First-principles data

Within r2SCAN on r2SCAN+rVV10 geometries, a surface Mo atom (bonded to 10 Mo, and to C of the adsorbate; level with the adsorbate-free surface's top heavy atom) beside intact adsorbed imidazole on bare Mo(110) (coverage 0.89 per nm²) is found to have a ground-state Bader charge of Mo of 0.20 e and a Bader charge on Mo in the core-hole state, including the charge of the hole of -0.25 e.